Simulation summary

NbNi₈RhAl₂ (P4/mmm) by r2SCAN meta-GGA -> states at the Fermi level per eV per atom of its element (Nb 4d) 0.24, states at the Fermi level per eV per atom of its element (Ni 3d) 0.81, states at the Fermi level per eV per atom of its element (Rh 4d) 0.40, states at the Fermi level per eV per atom of its element (Al 3p) 0.086
CoNiPd2As2 (Ibam) by r2SCAN meta-GGA -> states at the Fermi level per eV per atom of its element (Co 3d) 0.70, states at the Fermi level per eV per atom of its element (Ni 3d) 0.43, states at the Fermi level per eV per atom of its element (Pd 4d) 0.22, states at the Fermi level per eV per atom of its element (As 4s) 0.056, states at the Fermi level per eV per atom of its element (As 4p) 0.30
Tl₂CdU₂Se₆ (C2/m) by r2SCAN+rVV10 -> states at the Fermi level per eV per atom of its element (Tl 6s) 0.004, states at the Fermi level per eV per atom of its element (Tl 6p) 0.009, states at the Fermi level per eV per atom of its element (Cd 4d) 0.001, states at the Fermi level per eV per atom of its element (U 6d) 0.065, states at the Fermi level per eV per atom of its element (U 5f) 0.94, states at the Fermi level per eV per atom of its element (Se 4p) 0.043
C20H20AsF6O4S12 (P-1) by r2SCAN+rVV10 -> states at the Fermi level per eV per atom of its element (C 2p) 0.085, states at the Fermi level per eV per atom of its element (H 1s) 0.002, states at the Fermi level per eV per atom of its element (As 4s) 0.00, states at the Fermi level per eV per atom of its element (As 4p) 0.00, states at the Fermi level per eV per atom of its element (O 2p) 0.005, states at the Fermi level per eV per atom of its element (S 3p) 0.26
RhPd₅In₂ (Pbam) by r2SCAN meta-GGA -> states at the Fermi level per eV per atom of its element (Rh 4d) 2.18, states at the Fermi level per eV per atom of its element (Pd 4d) 0.73, states at the Fermi level per eV per atom of its element (In 5s) 0.18, states at the Fermi level per eV per atom of its element (In 5p) 0.14
Nb₃V₂Mo (Cmmm) by r2SCAN meta-GGA -> states at the Fermi level per eV per atom of its element (Nb 4d) 0.67, states at the Fermi level per eV per atom of its element (V 3d) 0.96, states at the Fermi level per eV per atom of its element (Mo 4d) 0.51
Y5Ni2Si (I4/mcm) by r2SCAN meta-GGA -> states at the Fermi level per eV per atom of its element (Y 4d) 0.95, states at the Fermi level per eV per atom of its element (Ni 3d) 0.34, states at the Fermi level per eV per atom of its element (Si 3p) 0.24
HfNi₅Si (P4/mmm) by r2SCAN meta-GGA -> states at the Fermi level per eV per atom of its element (Hf 5d) 0.087, states at the Fermi level per eV per atom of its element (Ni 3d) 0.19, states at the Fermi level per eV per atom of its element (Si 3p) 0.27
La3Mg3Ni2 (C2/m) by r2SCAN meta-GGA -> states at the Fermi level per eV per atom of its element (La 5d) 1.13, states at the Fermi level per eV per atom of its element (La 4f) 0.088, states at the Fermi level per eV per atom of its element (Ni 3d) 0.27
CaAu₄ZnAl₂ (R-3m) by r2SCAN meta-GGA -> states at the Fermi level per eV per atom of its element (Ca 3d) 0.36, states at the Fermi level per eV per atom of its element (Au 5d) 0.077, states at the Fermi level per eV per atom of its element (Zn 3d) 0.005, states at the Fermi level per eV per atom of its element (Al 3p) 0.39
La₂Rh₄SnAs₃ (P-4m2) by r2SCAN meta-GGA -> states at the Fermi level per eV per atom of its element (As 4p) 0.43
SrPd₂Bi₂ (C2/m) by r2SCAN+rVV10 -> states at the Fermi level per eV per atom of its element (Sr 4d) 0.32, states at the Fermi level per eV per atom of its element (Pd 4d) 0.29, states at the Fermi level per eV per atom of its element (Bi 6s) 0.037, states at the Fermi level per eV per atom of its element (Bi 6p) 0.43
TlSb (thallium antimonide) (C2/m) by r2SCAN+rVV10 -> states at the Fermi level per eV per atom of its element (Tl 6s) 0.049, states at the Fermi level per eV per atom of its element (Tl 6p) 0.18, states at the Fermi level per eV per atom of its element (Sb 5s) 0.027, states at the Fermi level per eV per atom of its element (Sb 5p) 0.32
La₂Mn₂C₂N (C2/m) by r2SCAN meta-GGA -> states at the Fermi level per eV per atom of its element (La 5d) 0.34, states at the Fermi level per eV per atom of its element (La 4f) 0.087, states at the Fermi level per eV per atom of its element (Mn 3d) 0.60, states at the Fermi level per eV per atom of its element (C 2p) 0.20, states at the Fermi level per eV per atom of its element (N 2p) 0.11
BaRhSnGe (P4/nmm) by r2SCAN meta-GGA -> states at the Fermi level per eV per atom of its element (Ba 5d) 0.33, states at the Fermi level per eV per atom of its element (Rh 4d) 0.18, states at the Fermi level per eV per atom of its element (Sn 5s) 0.058, states at the Fermi level per eV per atom of its element (Sn 5p) 0.67, states at the Fermi level per eV per atom of its element (Ge 4s) 0.007, states at the Fermi level per eV per atom of its element (Ge 4p) 0.22
SrCuZnGa (R3m) by r2SCAN meta-GGA -> states at the Fermi level per eV per atom of its element (Sr 4d) 0.90, states at the Fermi level per eV per atom of its element (Cu 3d) 0.098, states at the Fermi level per eV per atom of its element (Zn 3d) 0.013, states at the Fermi level per eV per atom of its element (Ga 4s) 0.026, states at the Fermi level per eV per atom of its element (Ga 4p) 0.56
cubic Laves phase TmPt₂ by r2SCAN meta-GGA -> states at the Fermi level per eV per atom of its element (Tm 5d) 0.57, states at the Fermi level per eV per atom of its element (Pt 5d) 0.29
CuIn₂Ga₈ (P4/mmm) by r2SCAN meta-GGA -> states at the Fermi level per eV per atom of its element (Cu 3d) 0.086, states at the Fermi level per eV per atom of its element (In 5s) 0.12, states at the Fermi level per eV per atom of its element (In 5p) 0.28, states at the Fermi level per eV per atom of its element (Ga 4s) 0.081, states at the Fermi level per eV per atom of its element (Ga 4p) 0.28
MgGa3Al2 (Cmmm) by r2SCAN meta-GGA -> states at the Fermi level per eV per atom of its element (Ga 4s) 0.11, states at the Fermi level per eV per atom of its element (Ga 4p) 0.28, states at the Fermi level per eV per atom of its element (Al 3p) 0.26
Sr6AsS4 (Cmcm) by r2SCAN+rVV10 -> states at the Fermi level per eV per atom of its element (Sr 4d) 0.035, states at the Fermi level per eV per atom of its element (As 4s) 0.001, states at the Fermi level per eV per atom of its element (As 4p) 0.017, states at the Fermi level per eV per atom of its element (S 3p) 0.002
Li7Ge2 (Cmmm) by r2SCAN meta-GGA -> states at the Fermi level per eV per atom of its element (Ge 4s) 0.010, states at the Fermi level per eV per atom of its element (Ge 4p) 0.23
NbNi₂P₂ (P-3m1) by r2SCAN meta-GGA -> states at the Fermi level per eV per atom of its element (Nb 4d) 0.81, states at the Fermi level per eV per atom of its element (Ni 3d) 0.73, states at the Fermi level per eV per atom of its element (P 3p) 0.29
CrRh₄AuGa₂ (P4/mmm) by r2SCAN meta-GGA -> states at the Fermi level per eV per atom of its element (Cr 3d) 0.28, states at the Fermi level per eV per atom of its element (Rh 4d) 0.48, states at the Fermi level per eV per atom of its element (Au 5d) 0.19, states at the Fermi level per eV per atom of its element (Ga 4s) 0.021, states at the Fermi level per eV per atom of its element (Ga 4p) 0.14
NiCrTe₃ (R-3) by r2SCAN meta-GGA -> states at the Fermi level per eV per atom of its element (Ni 3d) 0.21, states at the Fermi level per eV per atom of its element (Cr 3d) 0.24, states at the Fermi level per eV per atom of its element (Te 5s) 0.015, states at the Fermi level per eV per atom of its element (Te 5p) 0.36
HfRhP (Pnma) by r2SCAN meta-GGA -> states at the Fermi level per eV per atom of its element (Hf 5d) 0.079, states at the Fermi level per eV per atom of its element (Rh 4d) 0.082, states at the Fermi level per eV per atom of its element (P 3p) 0.024
RhPt3Sb4 (P2/m) by r2SCAN meta-GGA -> states at the Fermi level per eV per atom of its element (Rh 4d) 0.50, states at the Fermi level per eV per atom of its element (Pt 5d) 0.28, states at the Fermi level per eV per atom of its element (Sb 5s) 0.084, states at the Fermi level per eV per atom of its element (Sb 5p) 0.35
Ru₅Si₃ (P6₃/mcm) by r2SCAN meta-GGA -> states at the Fermi level per eV per atom of its element (Ru 4d) 0.79, states at the Fermi level per eV per atom of its element (Si 3p) 0.068
Pd3In2Sb2 (P21/c) by r2SCAN meta-GGA -> states at the Fermi level per eV per atom of its element (Pd 4d) 0.17, states at the Fermi level per eV per atom of its element (In 5s) 0.079, states at the Fermi level per eV per atom of its element (In 5p) 0.23, states at the Fermi level per eV per atom of its element (Sb 5s) 0.031, states at the Fermi level per eV per atom of its element (Sb 5p) 0.44
ScCuAl4 (Cmcm) by r2SCAN meta-GGA -> states at the Fermi level per eV per atom of its element (Sc 3d) 0.72, states at the Fermi level per eV per atom of its element (Cu 3d) 0.072, states at the Fermi level per eV per atom of its element (Al 3p) 0.22
CaY₃Mn₄Si₄ (P4mm) by r2SCAN meta-GGA -> states at the Fermi level per eV per atom of its element (Ca 3d) 0.36, states at the Fermi level per eV per atom of its element (Y 4d) 0.76, states at the Fermi level per eV per atom of its element (Mn 3d) 0.57, states at the Fermi level per eV per atom of its element (Si 3p) 0.13
Ni₃Zn₂Al (P4/mmm) by r2SCAN meta-GGA -> states at the Fermi level per eV per atom of its element (Ni 3d) 0.57, states at the Fermi level per eV per atom of its element (Zn 3d) 0.010, states at the Fermi level per eV per atom of its element (Al 3p) 0.27
RbSe₆ (C2/c) by r2SCAN+rVV10 -> states at the Fermi level per eV per atom of its element (Se 4p) 0.13